Computed values

Within r2SCAN on HSE06 geometries, the ($\mathrm{v_{N}}$–$\mathrm{C_{B}}$) defect complex in h-boron nitride (at the measured lattice, charge -1, spin 1/2, about C1 symmetry, nucleus: C with 2 B at 1.55 to 1.71 Å and 1 N at 1.60 Å, part of the defect and with the most spin) (remark: this charge is never the stable one; in a test radical the isotropic part was over 25% off the all-electron value) is found to have an A$_{iso}$(¹³C) of 134 MHz and an axial component b of the carbon-13 hyperfine tensor (A∥ = a + 2b) of 60.7 MHz.